Simulation summary

## Eu1 F1 Li1 Te1 in P4/nmm, No. 129
DFT (PBEsol) results
frequency of the lowest Γ-point optical mode (negative values denote imaginary frequencies): 68.33 cm⁻¹

## Bi1 F6 K1 in R-3, No. 148
r2SCAN meta-GGA results
frequency of the lowest Γ-point optical mode (negative values denote imaginary frequencies): 96.43 cm⁻¹

## layered LiCrO2, uniaxially strained by +0.8% along [0001]
rigid-ion Morse (force field) results
remark: not the ground state
frequency of the lowest Γ-point optical mode (negative values denote imaginary frequencies): 250.6 cm⁻¹

## Pt1 S8 Sn1 V2 in P2/m, No. 10
rVV10 results
frequency of the lowest Γ-point optical mode (negative values denote imaginary frequencies): -97.21 cm⁻¹

## C3H5N5 in P21/c, No. 14
PET-OMat-S+D3(BJ) (machine-learned potential) results
frequency of the lowest Γ-point optical mode (negative values denote imaginary frequencies): 39.67 cm⁻¹

## F3 Kr1 in P21/c, No. 14, at 1 gigapascals
PET-MAD-S 1.6+D3(BJ) (machine-learned potential) results
frequency of the lowest Γ-point optical mode (negative values denote imaginary frequencies): 30.55 cm⁻¹

## Cr4 Ga1 Mg1 in P4/nmm, No. 129
DFT (PBEsol) results
remark: not the ground state; doubtful
frequency of the lowest Γ-point optical mode (negative values denote imaginary frequencies): 67.60 cm⁻¹

## Ni5 Sb1 Sn1 in P4/mmm, No. 123
SevenNet-0 (machine-learned potential) results
frequency of the lowest Γ-point optical mode (negative values denote imaginary frequencies): 86.84 cm⁻¹